gaseous NbF5(OH2), name: aquapentafluoroniobium by CCSD(T)//ωB97X-D3(BJ) (remark: not checked against measurements) -> ionisation energy (vertical) 14.32 eV, adiabatic ionization energy (rearranged cation) 11.80 eV, vertical electron affinity 0.68 eV, adiabatic electron affinity 1.60 eV, vertical detachment energy of the anion 2.59 eV